ωB97M-V/C-PCM//B3LYP-D4 gives the aqueous cleavage of the Si-Cl bond of Si(SiH3)3-Cl (a cluster model of silicon after a halogen's etch) by HF (1 further explicit water, etchant at 1 mol/L, associative path) (remark: this method missed its lab check) an overall free-energy barrier ΔG‡ (25 °C, largest climb from the reactants or any earlier minimum) of 61.8 kJ/mol and a log10(k_Eyring/s⁻¹) per bond at 25 °C with 1 mol/L etchant of 2.0.
HSE06 on r²SCAN geometries predicts that a Zn atom (bonded to 4 O; 3.57 Å from the defect) at an O vacancy holding one H (charge +1; as H on metal; the missing O was bonded to 1 In and 3 Zn; nearest metals Zn at 1.7 Å, In at 1.9 Å, Zn at 2.2 Å, Zn at 2.7 Å and In at 3.3 Å) in amorphous In-Zn oxide (In:Zn = 1:2) (remark: such values missed their lab check; a learned potential made the glass) has a ⁶⁷Zn quadrupole coupling constant (C_Q) of -19.3 MHz.
r²SCAN with HSE06 band edges predicts that the point defect Ca_B in monoclinic Al₇BN₈ (space group #8) (ordered structure, atoms exchanged with the bulk elements) (remark: not converged with the cell's size; not checked against measurements) has an E_form (E_F at midgap) of -0.82 eV and a thermodynamically stable charge state at E_F = E_VBM + E_g/2 of -1 e.
r²SCAN ΔSCF on HSE06 geometries gives an O atom (bonded to 1 Zn at 1.98 Å and 2 In at 2.01 to 2.03 Å; 3.0 Å from the defect's centre; 1.0 Å into the amorphous InGaZnO4 from the interface) at an O vacancy (charge 0; 2.2 Å into the amorphous InGaZnO4 from the interface) in a stack of a-SiO₂ on a-InGaZnO₄ (remark: atoms' shifts narrowly missed their lab check; one small model of the interface) a ΔE_B(O 1s) referenced to the average line position inside the a-InGaZnO₄ layer without the defect of -0.08 eV.
r2SCAN predicts that interstitial O₂ in amorphous In-Zn-O (In:Zn = 1:1) (E_F = E_C, O₂ gas reference) (remark: a learned potential made the glass; not checked against measurements, and a related check on crystals missed; without dispersion) has a SD of E_f over sites next to voids (q = 0) of 0.29 eV.
HISS predicts that the point defect Rh_Mg in MgO (net magnetization 1 μB (q = 0), 2 μB (q = -1)) (remark: such values missed their lab check) has a vertical PL energy, conduction band electron captured by the defect at q = 0 of 1.01 eV, a vertical photoionization energy for electron emission from charge state -1 of 4.39 eV, an E_em for hole capture at q = -1 (vertical, if radiative) of 3.42 eV and an E_opt (vertical), hole photoionization to the valence band from charge 0 of 6.81 eV.
PBEsol ΔSCF on r²SCAN+rVV10 geometries predicts that a C atom (bonded to 2 O and C, and to O of the surface) of intact adsorbed acetic acid on clean α-Al₂O₃(1-102) (θ = 0.82 nm⁻²) (remark: at best metastable, as a reacted form is lower) has a C 1s core ionization energy (relative to the vacuum level of the surface with no adsorbate, calibrated using one experimental peak) of 294.80 eV.
r2SCAN gives NiAl (CsCl prototype), Σ3 (111)[1-10] symmetric tilt grain boundary, Ta on Al site (1 solute atom per 0.57 nm²) (remark: not checked against measurements; the fracture surfaces are metastable) a free-surface minus interface segregation energy per solute atom (Rice-Wang, negative = embrittling), with the most stable site on either fracture surface of 0.09 eV, a segregation-induced change in ideal work of fracture per unit area, solute at its most stable site on either fracture surface of 0.03 J m-2 and a FS segregation energy of the solute from a substitutional site in bulk NiAl, minimum-energy site on either fracture surface (negative = bound) of -0.62 eV.
r²SCAN+rVV10 predicts that a loss peak (mostly the O-H stretch of hydrogen-bonded OH bonded to Si) in the infrared difference spectrum (after less before, reacting groups only, field normal to the surface, 20 cm-1 line width) of the step O-H* + O-Si(nPr)Cl2* → (O)2Si(nPr)Cl* + HCl (earlier: Si(nPr)Cl3 binds at O-H and loses Cl as HCl) on amorphous SiO₂ slab bearing 4.1 OH per square nanometer of surface (1.5 nm² supercell) (remark: not checked against measurements; one small patch, and a learned potential made the glass; the product may have lower forms) has an IR intensity loss per cell (equivalent single line of the same peak height) of 120 km/mol.
r²SCAN on r²SCAN+rVV10 geometries gives the adsorbed product of the step O-H* + TaCl5 → O-TaCl4* + HCl on amorphous HfO₂ bearing 6.7 OH groups per square nanometer (θ = 0.84 nm⁻²) (remark: one small patch, and a learned potential made the glass; the product may have lower forms) a vacuum level (VL) shift due to the adsorbate, referenced to the adsorbate-free surface of 1.21 eV.
r²SCAN+rVV10 predicts that an N atom (bonded to 2 C and Zr) of intact adsorbed ZrCp(NMe2)3 on pristine W(110) (θ = 0.88 nm⁻²) (remark: partly dissociated, with a bond stretched by over 18%) has a r(N-C) of 1.45 Å, a r(N-Zr) of 2.13 Å and a height relative to the topmost heavy atom of the surface before adsorption of 4.7 Å.
r²SCAN+rVV10 gives the reaction H2 → H* + H* (dissociative adsorption) on bare β-Ga2O3(010) (1.37 nm² cell) (remark: a product with both H on O may be much lower) a length of the newly formed H-O bond in the product of 0.97 Å and a length of the newly formed H-Ga bond in the product of 1.56 Å.